First-principles data

* alpha-aluminum oxide (R-3c), Va_{Al}-H_{i} complex, charge -1, spin 1/2, about C1 symmetry, nucleus: Al with 6 O at 1.84 to 1.99 Å, 1.87 Å from the atom with the most spin: HSE ²⁷Al nuclear quadrupole coupling constant (NQCC) -1.94 MHz, ηQ 0.39, Voronoi atomic spin population ρ -0.004 electrons, site-projected net spin of s character (PAW sphere) -0.002 electrons, site-projected net spin of p character (PAW sphere) -0.004 electrons
* wurtzite AlN (P63mc), vacancy of N next to interstitial H, charge +1, spin 1/2, about C1 symmetry, nucleus: Al with 3 N at 1.85 to 1.89 Å, 3.17 Å from the atom with the most spin: PBEsol on HSE06 geometries (remark: this charge is never the stable one) ²⁷Al nuclear quadrupole coupling constant (NQCC) 15.0 MHz, Voronoi atomic spin population ρ 0.207 electrons